First-principles data

tetragonal ZrO$_{2}$, substitutional boron on the oxygen site; DD-RSH-CAM; B–O nearest-neighbour bond length for charge +5: 1.44 Å; off-centre displacement of the B atom at charge +5: 2.22 Å; B–Zr nearest-neighbour bond length for charge -3: 2.12 Å; off-centre displacement of the B atom at charge -3: 0.20 Å